DFT results

HSE06 (relaxed in HSE06) predicts that F on O's site in amorphous InGaZnO4 of low density (5.24 g/cm³) (at an O site originally bonded to Ga at 1.84 Å, Ga at 1.84 Å, Zn at 2.04 Å) (remark: a learned potential made the glass; not checked against measurements; one site in one model; the ion has left its site, so it's more like an interstitial near a neutral vacancy) has a (1+/1-) transition level below the conduction band of -0.43 eV.